DFT results

Task: estimate the GGA-PBEsol result for RaBeCl<sub>4</sub> [I4<sub>1</sub>/a].
Answer: ρ 4.01 g/cm^3

Task: estimate the r2SCAN with independent particles and HSE06's gap, at 1550 nm result for Li4Cd3ZnP4 [I-42m] (gap: HSE06, wavelength: 1550, thickness: 500).
Answer: real part of the refractive index at 1550 nm (provided the direct gap exceeds the photon energy) 3.01 and refractive-index anisotropy Δn at 1550 nm (when below the direct energy gap) 0.006

Q: What does HSE give for Sr<sub>8</sub>H<sub>8</sub>I<sub>5</sub>Br<sub>3</sub> [P4mm]?
A: The calculated smallest valence-to-conduction band separation at the same k-point is 4.40 eV.

Q: What does r2SCAN+U give for ScAlMoO<sub>6</sub> [P312]?
A: The bulk modulus B is 188 GPa.

Task: estimate the r2SCAN+rVV10 result for CaEuSnCl6 [P312] (remark: the magnetic order is undecided).
Answer: largest local moment 6.85 μ_B, magnetic polarization J 0.31 T and E(lowest non-FM order) − E(FM) 0.0 meV per magnetic atom

Task: estimate the r²SCAN result for PbGeS<sub>2</sub> [R-3m].
Answer: frequency of the lowest-lying optic mode at the zone centre -111 cm^-1 and highest Γ-point phonon frequency without LO–TO splitting 242 cm^-1

Q: What does r²SCAN give for AsTeI [Pnma]?
A: The optical dielectric constant is 13.23.

Task: estimate the r²SCAN result for V<sub>2</sub>H [P4<sub>2</sub>/nnm].
Answer: ρ 5.86 g/cm^3, decomposition energy (negative if stable) 34 meV/atom, cohesion energy 4.05 eV per atom and N(E<sub>F</sub>) 0.76 per eV per atom

Task: estimate the HSE result for Ba3MoN3H [P-6m2].
Answer: calculated band gap 0.00 eV

Task: estimate the HSE result for orthorhombic SnS [Pnma].
Answer: calculated band gap 1.34 eV
In the lab, it shows a band gap of 1.09 eV (orthorhombic, 300 K, direct).

Task: estimate the r²SCAN result for LuScS<sub>2</sub> [Pmmn].
Answer: magnetic moment 0.00 μ_B/atom

Task: estimate the isotropic Eliashberg theory in PBEsol result for CaHgIn<sub>2</sub> [Cmcm].
Answer: isotropic Migdal–Eliashberg critical temperature 1.1 K

Q: What does r2SCAN, of the electrons alone give for Ra2SrI6 [I4/mmm]?
A: The birefringence magnitude is 0.005 and the n is 1.879.

Task: estimate the r2SCAN+rVV10 result for KW3Se9 [P1].
Answer: magnetic moment 0.00 μ_B/atom

Q: What does GGA-PBEsol give for ScRhSb [F-43m]?
A: The ρ is 7.37 g/cm^3 and the N(E<sub>F</sub>) is 0.92 per eV per atom.

Task: estimate the r2SCAN+rVV10 result for Mg3AsCl3 [Pm-3m].
Answer: volume 20.8 A^3/atom